SnMoN in P4/nmm was studied in r2SCAN+rVV10, where its mass per unit volume equals 8.16 g cm⁻³, its energy above the convex hull of competing phases equals 374 meV per atom, its E_coh equals 4.79 eV atom⁻¹ and its density of states at the Fermi level equals 0.61 per eV per atom.
LiBeAl2Sb3 in P63 was studied in diffusion Monte Carlo on cohesion (with LDA's fixed nodes), where its atomisation energy per atom calculated with diffusion QMC equals 3.11 eV atom⁻¹.
monoclinic AgVF5 in C2/c (double counting: following, bands: pbesol, kelvin: 600) was studied in PBEsol+DMFT at 600 K, where its proportion of states on the magnetic ions at that gap's poorer edge equals 0.00 %.
monoclinic KMo3O8 in C2/c was studied in r2SCAN+U, where its formation energy equals -2.06 eV atom⁻¹.
Within r2SCAN, hexagonal Pt3Ga5 in P6_3mc (spin-restricted) is found to have a volume of 17.0 A^3/atom.
Within r2SCAN, orthorhombic Pr2Cd6O8(O2) in Cmc2_1 is found to have a formation energy of -1.73 eV atom⁻¹.
The (211) face of tetragonal LiCa4AuSi2 in I4/mcm was studied in r2SCAN, where its work function Φ equals 2.56 eV.
Within r2SCAN, tetragonal MgMoCo in P4mm (remark: the magnetic order is undecided) is found to have a magnetic moment of 0.47 μ_B/atom.